* Y₂Ag₅Al₅ (Pmmm): r2SCAN meta-GGA CIELAB lightness 78, color coordinate a* -1, CIELAB b* -1, chroma C* 2